First-principles data

When orthorhombic Mo3V3W2 (No. 71) is calculated with N12, the density of states N(E) averaged over approximately E_F ± 0.2 eV is 0.566 states/eV per atom.
When the (1 1 0) facet of monoclinic La4Pd2Sn5 (No. 12) (film thickness 4.3 Å) is calculated with PBEsol, the density of states N(E) averaged over approximately E_F ± 0.2 eV is 0.911 states/eV per atom.
We ran PBEsol on orthorhombic MoPt2 (No. 71) and found that its density of states N(E) averaged over approximately E_F ± 0.2 eV is 0.613 states/eV per atom and its Fermi velocity averaged over the Fermi surface is 5.324 10⁵ m/s.
We ran HSE06 on the (0 1 0) facet of orthorhombic As2W (No. 36) (film thickness 5.9 Å) and found that its density of states N(E) averaged over approximately E_F ± 0.2 eV is 0.459 states/eV per atom.
When the (1 1 0) facet of tetragonal MnRuTa2 (No. 123) (film thickness 6.5 Å) is calculated with PBEsol, the density of states N(E) averaged over approximately E_F ± 0.2 eV is 0.845 states/eV per atom and the maximum atom-resolved spin moment is 0.000 μB.
We ran PBEsol on the (0 1 0) facet of orthorhombic B4OsPu (No. 65) (film thickness 4.7 Å) (remark: not the ground state) and found that its density of states N(E) averaged over approximately E_F ± 0.2 eV is 1.381 states/eV per atom, its spin polarization around the Fermi energy is 73.24 % and its maximum atom-resolved spin moment is 4.314 μB.
When orthorhombic MoV (No. 59) is calculated with HISS, the density of states N(E) averaged over approximately E_F ± 0.2 eV is 0.631 states/eV per atom.
When rhombohedral Nb3Pt2Ta3 (No. 155) is calculated with r2SCAN+SOC, the density of states N(E) averaged over approximately E_F ± 0.2 eV is 1.036 states/eV per atom.